r²SCAN predicts that the SrBON(101̄) surface in P1̄ (remark: about 0.6 eV less on a face of like energy) has an electron affinity Eea calculated with a semilocal XC functional of 0.97 eV and a semilocal ionization energy of 4.79 eV.
r²SCAN+rVV10 predicts that the BiSbTe₃(001) surface in P2/m has an electron affinity Eea calculated with a semilocal XC functional of 4.43 eV and a semilocal ionization energy of 4.75 eV.
r²SCAN+rVV10 gives the HgAsP(0001) surface in R3m (remark: from the mean of two unlike faces) an electron affinity Eea calculated with a semilocal XC functional of 4.52 eV and a semilocal ionization energy of 5.10 eV.
r²SCAN+rVV10 gives the PbTiSnO₆(111̄) surface in P1̄ (remark: about 0.7 eV more on a face of like energy) an electron affinity Eea calculated with a semilocal XC functional of 5.52 eV and a semilocal ionization energy of 7.59 eV.